crystal & system & functional & remark & thermochemical threshold energy at 0 K [eV] \\
\hline
the gas-phase dissociative electron attachment e⁻ + Sc(MeCp) → Sc + MeCp⁻ & - & r2SCAN-D4//ωB97X-D3(BJ) & not checked against measurements & 2.33 \\
the gas-phase dissociative electron attachment e⁻ + HfF4(NCMe) → HfF3(NCMe)⁻ + F & NCMe: acetonitrile & PBE0-D3(BJ)//ωB97X-D3(BJ) & not checked against measurements & 5.16 \\
gas-phase ion-pair formation e⁻ + RuEt(CO)2 → RuEt(CO)⁻ + CO⁺ + e⁻ & - & CCSD(T)//ωB97X-D3(BJ) & not checked against measurements; a ground state's spin is unsure & 14.66 \\
appearance of I⁺ from gaseous GeHI$_3$ under electron impact (co-products: GeHI$_2$ + 2 e⁻) & - & CCSD(T)//ωB97X-D3(BJ) & not checked against measurements & 12.75 \\
gas-phase dissociative electron attachment e⁻ + SiMe2(vinyl) → SiMe(vinyl)⁻ + CH3 & - & ωB97M-V//ωB97X-D3(BJ) & not checked against measurements & 1.89 \\
the gas-phase dissociative ionization e⁻ + GaH2(NiPr2) → GaH(NiPr2)⁺ + H + 2 e⁻ & - & B2GP-PLYP-D3(BJ)//ωB97X-D3(BJ) & not checked against measurements & 9.23 \\
dissociative electron attachment to gas-phase Ru(C$_2$H$_4$) giving Ru⁻ + C$_2$H$_4$ & - & B2GP-PLYP-D3(BJ)//ωB97X-D3(BJ) & not checked against measurements; an atom's spin-orbit lowering may be too small & 0.70 \\
the gas-phase dissociative electron attachment e⁻ + TeCl(NMe2) → Te(NMe2)⁻ + Cl & - & r2SCAN-D4//ωB97X-D3(BJ) & not checked against measurements & 1.21 \\
gas-phase dissociative electron attachment e⁻ + ZrCpF3 → ZrCpF2 + F⁻ & - & B2GP-PLYP-D3(BJ)//ωB97X-D3(BJ) & not checked against measurements & 3.09 \\
gas-phase dissociative ionization e⁻ + BMe(AsH3) → BMe + AsH3⁺ + 2 e⁻ & - & r2SCAN-D4//ωB97X-D3(BJ) & not checked against measurements; a ground state's spin is unsure & 9.90 \\
the gas-phase dissociative electron attachment e⁻ + ZnMe(StBu) → ZnMe + StBu⁻ & - & PBE0-D3(BJ)//ωB97X-D3(BJ) & not checked against measurements & 1.48 \\
the gas-phase dissociative electron attachment e⁻ + SOBr2 → SOBr + Br⁻ & - & ωB97M-V//ωB97X-D3(BJ) & not checked against measurements & -1.73 \\
gas-phase dissociative electron attachment e⁻ + Ru(Me-amd)(CO) → Ru(Me-amd)⁻ + CO & Me-amd: N,N'-dimethylacetamidinato & B2GP-PLYP-D3(BJ)//ωB97X-D3(BJ) & not checked against measurements & 2.29 \\
gas-phase dissociative electron attachment e⁻ + SeH(OiPr) → SeH + OiPr⁻ & - & B2GP-PLYP-D3(BJ)//ωB97X-D3(BJ) & not checked against measurements & 0.43 \\
gas-phase dissociative electron attachment e⁻ + OsCp → Os⁻ + Cp & - & CCSD(T)//ωB97X-D3(BJ) & not checked against measurements; some of this molecule's thresholds have a large triples correction; a structure keeps a stray imaginary mode & 2.49 \\
loss of F⁻ from SF$_2$Br on gas-phase electron attachment to leave neutral SFBr & - & B2GP-PLYP-D3(BJ)//ωB97X-D3(BJ) & not checked against measurements & -1.31 \\
reaction BF$_3$(NH$_3$)(g) + e⁻ → BF$_3$⁺(g) + NH$_3$(g) + 2e⁻ & - & ωB97M-V//ωB97X-D3(BJ) & not checked against measurements; unsure, as CCSD(T) disagrees & 16.05 \\
appearance of H⁺ from gaseous SiH$_2$(C$_2$H$_4$) under electron impact (co-products: SiH(C$_2$H$_4$) + 2 e⁻) & - & PBE0-D3(BJ)//ωB97X-D3(BJ) & not checked against measurements & 17.36 \\
gas-phase dissociative electron attachment e⁻ + ZrCl2(OiPr) → ZrCl2⁻ + OiPr & - & B2GP-PLYP-D3(BJ)//ωB97X-D3(BJ) & not checked against measurements & 4.01 \\
the gas-phase ion-pair formation e⁻ + SnClBr3 → SnClBr2⁺ + Br⁻ + e⁻ & - & B2GP-PLYP-D3(BJ)//ωB97X-D3(BJ) & not checked against measurements & 8.08 \\
the gas-phase dissociative electron attachment e⁻ + tBu-amd → CH3C(N)NC(CH3)3⁻ + tBu & parent molecule: the neutral radical of the N,N'-di-tert-butylacetamidinato ligand & B2GP-PLYP-D3(BJ)//ωB97X-D3(BJ) & not checked against measurements & 0.77 \\
gas-phase dissociative electron attachment e⁻ + SnMe2F2 → SnMeF2 + CH3⁻ & - & B2GP-PLYP-D3(BJ)//ωB97X-D3(BJ) & not checked against measurements & 2.94 \\
appearance of Br⁺ from gaseous SiH$_2$Br$_2$ under electron impact (co-products: SiH$_2$Br + 2 e⁻) & - & B2GP-PLYP-D3(BJ)//ωB97X-D3(BJ) & not checked against measurements & 15.55 \\
the gas-phase dissociative ionization e⁻ + FeBr2 → FeBr + Br⁺ + 2 e⁻ & - & PBE0-D3(BJ)//ωB97X-D3(BJ) & not checked against measurements; a ground state's spin is unsure & 15.80 \\